DFT results

We ran DFT (r2SCAN) on beta-BBO and found that its net moment is 0.00 μB per atom.
We ran DFT (r2SCAN) on samarium ruthenium silicide (SmRu2Si2) (I4/mmm) (remark: 4f moments left out) and found that its net moment is 0.00 μB per atom.